{"formula": "PdCu4AgAu6", "sg": "Pmmm", "xc": "DFT (r2SCAN)", "shear modulus G [GPa]": 39, "Young's modulus (Y) [GPa]": 107}
{"formula": "CaY3MgInSe8", "sg": "Pmc21", "xc": "hybrid DFT (HSE06)", "calculated band-gap energy [eV]": 2.7}
{"formula": "ScZr19Sb12N3Br", "sg": "P312", "xc": "DFT (r2SCAN)", "magnetic moment [μ_B/atom]": 0.0}
{"formula": "Bi2P3N7", "sg": "P-421m", "xc": "DFT (r2SCAN)", "E_form [eV per atom]": -0.2}
{"formula": "CsSc6Se8", "sg": "P2/m", "xc": "DFT (r2SCAN)", "remark": "the magnetic order is undecided", "magnetic moment [μ_B/atom]": 0.0}
{"formula": "KHf2Se4", "sg": "Pnma", "xc": "r2SCAN+rVV10", "shear modulus G [GPa]": 37, "Young's modulus (Y) [GPa]": 93}
{"formula": "TiHgGa2(1 0 1) slab", "sg": "P4/mmm", "xc": "DFT (r2SCAN)", "work function φ [eV]": 4.3}
{"formula": "Ga2Al4O9", "sg": "P-3c1", "xc": "DFT (r2SCAN)", "calculated band-gap energy [eV]": 5.5}
{"formula": "As2Se3 (arsenic triselenide)", "sg": "R3c", "expt.": "As2Se3 (phase not stated): smallest direct gap = 2.0 eV (single crystal, 300 K, optical absorption)", "xc": "r2SCAN+D4", "calculated smallest direct band-gap energy Eg,dir [eV]": 1.66}
{"formula": "Na5(CN2)2", "sg": "C2/m", "xc": "r2SCAN+rVV10", "B0 [GPa]": 31}
{"formula": "Al3SbTe3", "sg": "Pmn21", "xc": "hybrid DFT (HSE06)", "calculated band-gap energy [eV]": 1.6}
{"formula": "LuTi30C31", "sg": "R-3", "xc": "DFT (r2SCAN)", "atomic volume [Å^3/atom]": 10}
{"formula": "BaCu8In7O15F", "sg": "Cm", "xc": "hybrid DFT (HSE06)", "E_form [eV per atom]": -1.3}
{"formula": "Co3Ir", "sg": "P21/m", "xc": "DFT (r2SCAN)", "atomic volume [Å^3/atom]": 12}
{"formula": "CuAlI4", "sg": "P-42c", "xc": "hybrid DFT (HSE06)", "calculated smallest direct band-gap energy Eg,dir [eV]": 3.78, "calculated band gap including spin-orbit coupling [eV]": 3.53}
{"formula": "La3O4(01-13) slab", "sg": "P-3m1", "xc": "DFT (r2SCAN)", "surface energy γ [J/m2]": 0.7}